{"formula": "Cr3Ni5", "sg": "Cmmm", "case": "gold incorporated on the nickel sublattice (site 1 of 3), site fraction 1/20", "xc": "TASK", "DOS within ~0.4 eV of E_F [states/eV per atom]": 1.000, "electron spin polarization in an energy window around E_F [%]": 43.35, "M_tot per cell [μ_B]": 42.68, "largest local magnetic moment (spin contribution) [μ_B]": 3.278}
{"formula": "RhCo2", "sg": "Fd-3m", "case": "iridium incorporated on the rhodium sublattice, site fraction 1/8", "xc": "DFT (r2SCAN)", "DOS within ~0.4 eV of E_F [states/eV per atom]": 0.780, "electron spin polarization in an energy window around E_F [%]": -69.45, "M_tot per cell [μ_B]": 38.12, "largest local magnetic moment (spin contribution) [μ_B]": 2.087}
{"formula": "Mg6Ag5Sn", "sg": "Immm", "case": "antimony incorporated on the tin sublattice, site fraction 1/4", "xc": "WC", "DOS within ~0.4 eV of E_F [states/eV per atom]": 0.275}
{"formula": "NbCo2Al3", "sg": "P4/mmm", "xc": "BLYP", "DOS within ~0.4 eV of E_F [states/eV per atom]": 0.548}
{"formula": "ScHfPt6", "sg": "P4/mmm", "xc": "hybrid DFT (HSE06)", "DOS within ~0.4 eV of E_F [states/eV per atom]": 0.357}
{"formula": "Ti3MnFe2", "sg": "P4/mmm", "xc": "HISS", "DOS within ~0.4 eV of E_F [states/eV per atom]": 0.223, "electron spin polarization in an energy window around E_F [%]": -41.73, "largest local magnetic moment (spin contribution) [μ_B]": 1.246}
{"formula": "In3Al3P5Sb", "sg": "P3m1", "case": "lead incorporated on the aluminum sublattice (site 2 of 3), site fraction 1/12", "xc": "DFT (r2SCAN)", "DOS within ~0.4 eV of E_F [states/eV per atom]": 0.077}
{"formula": "Sn5Ge7", "sg": "P3", "xc": "DFT (LDA)", "DOS within ~0.4 eV of E_F [states/eV per atom]": 0.108}